When WS2:As ([As] = 10^19 cm⁻³, growth temperature 900 °C, anion share 0.1) is calculated with VASP (PBEsol) (remark: an upper limit), the log10(compensating charge concentration [cm^-3]) is 12.